Calculated properties

- InVTe4 in P21/m, spins ferromagnetic: DFT-LDA mean density of states in a window of roughly ±0.4 eV centred on E_F 0.669 states/eV per atom, degree of spin polarisation around E_F 20.77 %, maximum local spin moment 1.267 Bohr magnetons
- W2MoReS8 in P-6m2, +1.5% shear strain between [1-100] and [11-20]: GFN1-xTB (tight binding) mean density of states in a window of roughly ±0.4 eV centred on E_F 0.221 states/eV per atom, E_strain 0.547 meV atom⁻¹, shear stress component 0.694 GPa
- S5TaV in No. 10, at 2 gigapascals: GGA-PBE mean density of states in a window of roughly ±0.4 eV centred on E_F 0.467 states/eV per atom
- TaAl12 in Im-3: GGA-PBEsol mean density of states in a window of roughly ±0.4 eV centred on E_F 0.461 states/eV per atom
- Cr3N6Nb2W in No. 65: GGA-PBEsol mean density of states in a window of roughly ±0.4 eV centred on E_F 0.522 states/eV per atom, degree of spin polarisation around E_F 2.45 %, maximum local spin moment 2.366 Bohr magnetons
- Au4In2Pd3Sb3 in No. 156: GGA-PBE mean density of states in a window of roughly ±0.4 eV centred on E_F 0.450 states/eV per atom
- Bi4SeS in P-3m1: r2SCAN+D3(BJ) mean density of states in a window of roughly ±0.4 eV centred on E_F 0.391 states/eV per atom
- C5GeSn6 in No. 25: GGA-PBEsol mean density of states in a window of roughly ±0.4 eV centred on E_F 0.086 states/eV per atom